Calculated properties

methylated amorphous SiO2 (a model of SiOCH), with 2.8 Si-CH3 and 1.4 OH per nm², reaction Ru(dmbd)(CO)3 → Ru(dmbd)(CO)2* + CO (Ru(dmbd)(CO)3 = tricarbonyl(2,3-dimethylbutadiene)ruthenium), 1.45 nm² cell, gas at 10 Pa by transition-state theory on optB88-vdW//r2SCAN+rVV10 (remark: r2SCAN+rVV10 missed its lab check on sticking probabilities; one patch of a glass that a learned potential made; the slab may have a lower form) → log10 of the net rate per site in s⁻¹ at 150 °C, ignoring competing reactions -10.4, log10 of the net rate per site in s⁻¹ at 250 °C, ignoring competing reactions -8.7, log10 of the net rate per site in s⁻¹ at 350 °C, ignoring competing reactions -7.6, log10 of the net rate per site in s⁻¹ at 450 °C, ignoring competing reactions -6.7
a-Al2O3 (7.2 OH/nm²), reaction C4H12NOSi* + H2 → C4H13NOSi + H* at a full inhibitor layer of bis(dimethylamino)dimethylsilane (bound by SiMe2(NMe2)2 + H* → SiC4H12N* + C2H7N; 1.8 per nm²), surface cell area 1.11 nm², p = 10 Pa by transition-state theory on optB88-vdW//r2SCAN+rVV10 (remark: r2SCAN+rVV10 missed its lab check on layers' densities and losses; an unconfirmed saddle; one patch of a glass that a learned potential made; the slab has a lower form; with estimated vibrations) → log10 of the net rate per site in s⁻¹ at 150 °C, ignoring competing reactions -21.8, log10 of the net rate per site in s⁻¹ at 250 °C, ignoring competing reactions -16.4, log10 of the net rate per site in s⁻¹ at 350 °C, ignoring competing reactions -13.1, log10 of the net rate per site in s⁻¹ at 450 °C, ignoring competing reactions -10.8
a-HfO2 (6.7 OH/nm²), reaction O-H* + HfCl4 → O-HfCl3* + HCl at a full inhibitor layer of iodoethane (bound by EtI → C2H5* + I*; 1.7 per nm²), surface cell area 1.19 nm², p = 10 Pa by transition-state theory on HSE06-D3(BJ)//r2SCAN+rVV10 (remark: not checked against measurements; one patch of a glass that a learned potential made; with estimated vibrations) → log10 of the net rate per site in s⁻¹ at 150 °C, ignoring competing reactions -2.1, log10 of the net rate per site in s⁻¹ at 250 °C, ignoring competing reactions 0.8, log10 of the net rate per site in s⁻¹ at 350 °C, ignoring competing reactions 2.8
Ru (0001), bare, reaction [C4H7O2]* + HfCp(NMe2)3 → NMe2* + [C4H7O2]Hf(C5H5)(NMe2)2* (HfCp(NMe2)3 = (cyclopentadienyl)tris(dimethylamido)hafnium) at a full inhibitor layer of butanoic acid (bound by nPrCOOH → C4H7O2* + ½ H2; 6.3 per nm²), surface cell area 1.57 nm², p = 10 Pa by transition-state theory on rev-vdW-DF2//r2SCAN+rVV10 (remark: not checked against measurements; a surface atom is drawn up, over an unknown barrier; from a constrained structure, not a true saddle; its electronic state is in doubt; the final products' energy is unknown; with estimated vibrations) → log10 of the net rate per site in s⁻¹ at 150 °C, ignoring competing reactions -147.6, log10 of the net rate per site in s⁻¹ at 250 °C, ignoring competing reactions -120.7, log10 of the net rate per site in s⁻¹ at 350 °C, ignoring competing reactions -102.5
bare W(110), reaction Mo(NMe2)4 → C8H23MoN4* + H* (by C-H scission; Mo(NMe2)4 = tetrakis(dimethylamido)molybdenum) at a full inhibitor layer of butanethiol (bound by BuSH → C4H9* + S* + ½ H2; 2.7 per nm²), less one molecule per cell,, 1.48 nm² cell, gas at 10 Pa by transition-state theory on optB88-vdW//r2SCAN+rVV10 (remark: not checked against measurements; an unconfirmed saddle; assumes that the H is carried off; its electronic state is in doubt; with estimated vibrations) → log10 of the net rate per site in s⁻¹ at 150 °C, ignoring competing reactions 1.2, log10 of the net rate per site in s⁻¹ at 250 °C, ignoring competing reactions 0.5, log10 of the net rate per site in s⁻¹ at 350 °C, ignoring competing reactions -0.6
non-crystalline Si3N4 with 4.3 surface NH2 and 4.3 surface NH per square nanometer, reaction N-H* + Hf(MeCp)2Me2 → N-Hf(MeCp)2Me* + CH4 (Hf(MeCp)2Me2 = dimethylbis(methylcyclopentadienyl)hafnium) at a full inhibitor layer of acetylacetone (enol) (bound by Hacac + NH2* → C5H7O2* + NH3; 3.4 per nm²), less one molecule per cell,, surface cell area 1.16 nm², p = 10 Pa by transition-state theory on optB88-vdW//r2SCAN+rVV10 (remark: not checked against measurements; a spectator ligand has slipped on or left its metal; its edge-sharing tetrahedra may be unusually reactive; one patch of a glass that a learned potential made; the slab has a lower form; with estimated vibrations) → log10 of the net rate per site in s⁻¹ at 150 °C, ignoring competing reactions -19.1, log10 of the net rate per site in s⁻¹ at 250 °C, ignoring competing reactions -16.1, log10 of the net rate per site in s⁻¹ at 350 °C, ignoring competing reactions -14.0
Cu (111), bare, reaction Hf(NMe2)4 → C8H23HfN4* + H* (by C-H scission; Hf(NMe2)4 = tetrakis(dimethylamido)hafnium) at a full inhibitor layer of methanethiol (bound by MeSH → CH3S* + ½ H2; 6.1 per nm²), surface cell area 1.48 nm², p = 10 Pa by transition-state theory on rev-vdW-DF2//r2SCAN+rVV10 (remark: not checked against measurements; an unconfirmed saddle; assumes that the H is carried off; other bonds change too; the inhibitors move aside, over an unknown barrier; with estimated vibrations) → log10 of the net rate per site in s⁻¹ at 150 °C, ignoring competing reactions -22.5, log10 of the net rate per site in s⁻¹ at 250 °C, ignoring competing reactions -19.3, log10 of the net rate per site in s⁻¹ at 350 °C, ignoring competing reactions -17.0
bare TiN(100) surface, reaction [C6H4N3]* + MoO2Cl2 → Cl* + [C6H4N3]MoO2Cl* at a full inhibitor layer of benzotriazole (bound by benzotriazole → C6H4N3* + ½ H2; 5.0 per nm²), less one molecule per cell,, surface cell area 1.78 nm², p = 10 Pa by transition-state theory on rev-vdW-DF2//r2SCAN+rVV10 (remark: not checked against measurements; an unconfirmed saddle; its electronic state is in doubt; the product can fall back, so it assumes a further step that takes 1 s; with estimated vibrations) → log10 of the net rate per site in s⁻¹ at 250 °C, ignoring competing reactions -17.4, log10 of the net rate per site in s⁻¹ at 400 °C, ignoring competing reactions -16.9, log10 of the net rate per site in s⁻¹ at 550 °C, ignoring competing reactions -16.6
Mo (110), bare, reaction Hf(OtBu)4 → C16H35HfO4* + H* (by C-H scission; Hf(OtBu)4 = tetrakis(tert-butoxo)hafnium), surface cell area 1.54 nm², p = 10 Pa by transition-state theory on optB88-vdW//r2SCAN+rVV10 (remark: r2SCAN+rVV10 missed its lab check on sticking probabilities; with estimated vibrations) → log10 of the net rate per site in s⁻¹ at 150 °C, ignoring competing reactions 4.0, log10 of the net rate per site in s⁻¹ at 250 °C, ignoring competing reactions 4.0, log10 of the net rate per site in s⁻¹ at 350 °C, ignoring competing reactions 4.0, log10 of the net rate per site in s⁻¹ at 450 °C, ignoring competing reactions 4.0